DFT results

AlHf₂Ni₄Zn (P3̄m1, #164) by SG4 -> DOS within ~0.2 eV of EF 0.650 states/eV per atom